According to PBEsol, the band of the antisymmetric Hf-N stretch of N bonded to two C and Hf (mixed with the rock of CH3 bonded to N; symmetric N-C stretch of CH3 bonded to N; one mode per cell) at the reacting site after the step La-O-H* + Hf(NMe2)4 → La-O-Hf(NMe2)3* + HNMe2 (earlier: LaCp3 binds at O-H and loses Cp as CpH, then H2O replaces the grafted group's Cp with OH, releasing CpH (twice)) on α-cristobalite SiO2(101) with 4.9 single silanols per nm² (1.6 nm² cell) (remark: such values missed their lab check in r2SCAN+rVV10; another conformer than in r2SCAN+rVV10; other bonds also changed, which the equation doesn't show; the product may have lower forms) has a harm. freq. of 524 cm^-1.